First-principles data

[r2SCAN] AlUB₄ [Cmmm]: formation energy per atom = -0.4 eV per atom
[r2SCAN] SnCeLi [P6₃mc]: formation energy per atom = -0.7 eV per atom
[r2SCAN] LaRh3Be2 [P6/mmm]: formation energy per atom = -0.7 eV per atom
[r2SCAN] Fe₂KCsS₄ [C2]: formation energy per atom = -0.9 eV per atom